DFT (PBEsol) gives Tl3InCu2Cl4Br4 (Amm2, #38) (remark: doubtful: the cell and its end members may not have kept one structure) a mixing energy relative to Tl2CuCl2Br2 and In2CuCl2Br2 in the I4/mmm structure of -1.933 meV per atom.